{"compound": "cubic AlMnTa6", "space_group": "#200", "method": "r2SCAN + SOC", "spin magnetization [T]": 0.07}
{"compound": "tetragonal HfCs2IBr5", "space_group": "#107", "method": "r2SCAN shifted to the HSE06 gap + SOC", "direct absorption onset at α = 1 μm⁻¹ [eV]": 3.56, "computed absorption onset relative to the band gap [eV]": 0.14, "direct absorption onset at α = 10 μm⁻¹ [eV]": 3.90, "absorption coefficient at 589 nm from direct transitions [per μm]": 0.00, "ideal solar conversion efficiency of a 0.5 micron thick PV cell without phonon-assisted absorption [%]": 1.1}